Crystal	Space group	System	Method	Nuclear quadrupole coupling constant of ¹⁷O [MHz]	Voronoi atomic spin population ρ [electrons]
monoclinic HfO2	P21/c	Si on Hf's site next to W on Hf's site, charge 0, spin 1, about C1 symmetry, nucleus: O with 1 W at 2.05 Å and 2 Hf at 2.07 to 2.13 Å, 2.05 Å from the atom with the most spin	r²SCAN on HSE06 geometries	-2.70	0.060
corundum (alumina)	-	iridium on the aluminum site, charge +2, spin 1, about C1 symmetry, nucleus: O with 1 Ir at 1.87 Å and 3 Al at 1.92 to 2.12 Å, 1.87 Å from the atom with the most spin	r²SCAN on HSE06 geometries	-3.64	0.255